Calculated properties

According to ωB97M-V/SMD//B3LYP-D4, the aqueous cleavage of the Nb-O bond of NbO(OH)2-ONbO(OH)2 (a cluster model of Nb2O5) by H3PO4 (3 further explicit waters, etchant at 1 mol/L, a path on which the metal first binds the new group) (remark: this method missed its lab check; the metal has fewer neighbors than in many solids, so may react far more easily than its film; the metal may hold too few waters; ωB97M-V's barriers on metals are below measured ones; forms with a further bridge, which can be much lower, were left out) has a gas-phase electronic part of the Gibbs energy barrier at 25 °C of -59.9 kJ/mol, a continuum solvation part of the Gibbs energy barrier at 25 °C of 104.0 kJ/mol, a zero-point part of the Gibbs energy barrier at 25 °C of -7.3 kJ/mol, a thermal enthalpy part of the Gibbs energy barrier at 25 °C of -3.1 kJ/mol and an entropic (-TΔS) part of the Gibbs energy barrier at 25 °C of 5.5 kJ/mol.